Calculated properties

When Bi₂O₅S (space group I4₁/a, tetragonal) is calculated with r2SCAN+rVV10, the formation energy per atom is -1.15 eV atom⁻¹. We ran r2SCAN+rVV10 on the (211) surface of ReTeS (space group F-43m) (remark: may be polar) and found that its surface formation energy is 1.05 J m-2. We ran r2SCAN+U on Co₃B₂O₆ (space group Pnnm, orthorhombic) and found that its shear modulus μ is 64 GPa and its Young's modulus (Y) is 168 GPa. When AlTiMn₂ (space group Fm3̄m, cubic) is calculated with r²SCAN, the computed energy gap is 0.00 eV. When Ba₄Sb₂O₉ (space group C2/c, monoclinic) is calculated with r²SCAN, the atomic volume is 16.5 Å³ per atom. We ran r²SCAN on Li2MgTi3Sb2Te3 (space group R3m) and found that its shear modulus μ is 30 GPa and its Young's modulus (Y) is 76 GPa. We ran r2SCAN+rVV10 on BiScIrO6 (space group P-31c) and found that its atomic volume is 12.9 Å³ per atom. We ran r2SCAN+rVV10 on SnSe₃ (space group P1, triclinic) and found that its atomic volume is 27.3 Å³ per atom. We ran r2SCAN+rVV10 on Cu2Hg2SiSe5 (space group P21) and found that its magnetic moment is 0.00 μB per atom. When Na4Mn2Sc3RhO10 (space group Cm) is calculated with HSE06, the computed energy gap is 0.00 eV. We ran r2SCAN+rVV10 on RbH₂SeI (space group Pmma, orthorhombic) and found that its atomic volume is 31.2 Å³ per atom. We ran r2SCAN+U on Os₃CuO₈ (space group Cmmm, orthorhombic) and found that its bulk modulus B0 is 239 GPa. When Sr₆Ge (space group P3̄m1, trigonal) is calculated with r²SCAN, the formation energy per atom is -0.14 eV atom⁻¹. We ran r2SCAN+rVV10 on MgCu₂Y₂S₅ (space group C2/m, monoclinic) and found that its formation energy per atom is -1.60 eV atom⁻¹. We ran r2SCAN, at 300 K with vibrations on HfSc₇O₄N₄ (space group P4/mmm, tetragonal) and found that its equilibrium volume at 300 K (r2SCAN + phonons) is 11.29 Å³ per atom. When Ag₃NSeO₃ (space group R3c, rhombohedral) is calculated with DD-r2SCANH with spin-orbit coupling, the DD-r²SCANH direct–fundamental gap difference Eg,dir − Eg is 0.13 eV. When ThScZrP2ON (space group R3m) is calculated with HSE06, the computed energy gap is 0.96 eV. We ran r²SCAN on VNbSrNaO₆ (space group P2₁, monoclinic) and found that its shear modulus μ is 78 GPa and its Young's modulus (Y) is 199 GPa. We ran r²SCAN on MnLi₂N₂ (space group P4₂/nmc, tetragonal) and found that its formation energy per atom is -0.45 eV atom⁻¹. We ran r²SCAN on a (110)-oriented In₃Co₈Ti₃Hf₂ surface (space group Pm3̄m, cubic) and found that its surface formation energy is 2.07 J m-2. We ran r2SCAN+rVV10 on In₆Tl₅AuCs₈ (space group R3̄c, rhombohedral) and found that its atomic volume is 43.2 Å³ per atom. Experimentally, Fe2As (P4/nmm) has an ordered moment of 2.05 μB (for Fe, 290 K, Fe II site). We ran r2SCAN+rVV10 on Fe2As (space group Pmmn) and found that its maximum local magnetic moment is 2.86 μ_B, its volume magnetization μ0M is 1.60 T, its absolute value of the spin polarization at EF is 30 % and its ferromagnetic stabilization energy relative to the lowest competing magnetic order is 15.2 meV per magnetic atom. We ran r²SCAN on Li5RuO4 (space group C2/m) and found that its magnetic moment is 0.00 μB per atom. When GaAuBaO₄ (space group Pnna, orthorhombic) is calculated with r²SCAN, the formation energy per atom is -1.72 eV atom⁻¹.